Calculations on ordered InTe0.75S0.25 (space group Fmm2) with DFT-LDA (remark: doubtful: the cell and its end members may not have kept one structure) yield an energy of mixing from InTe and InS in the I4/mcm structure of 19.37 meV/atom.